First-principles data

Crystal	Method	Remark	Hopping diffusion barrier in the easiest direction [eV]
yttrium adatom on copper (111)	RPBE	the same calculation in r2SCAN+rVV10 missed its lab check on barriers	0.013